At the rev-vdW-DF2 level, Hacac adsorbed on Al-terminated θ-CuAl2(001) (Hacac: acetylacetone (enol)) shows a shortest bond from adsorbate O to surface Al of 1.84 Å, a shortest bond from adsorbate C to surface Al of 2.12 Å, a longest C-C bond length within the adsorbate of 1.52 Å and a longest C-O bond length within the adsorbate of 1.52 Å.
According to rev-vdW-DF2, CO2 adsorbed on Al/Ni-terminated NiAl(110) precovered with 4.3 CO per nm² (0.94 nm² cell) has a shortest bond from adsorbate O to surface Al of 1.91 Å, a shortest bond from adsorbate C to surface Ni of 1.92 Å, a shortest bond from adsorbate C to surface Al of 2.39 Å and a longest O-C bond length within the adsorbate of 1.31 Å.